Calculated properties

Formula & Space group & Functional & Bulk modulus [GPa] \\
\hline
magnesium germanium nitride & R-3m, no. 166 & SevenNet-l3i5 (machine-learned potential) & 178 \\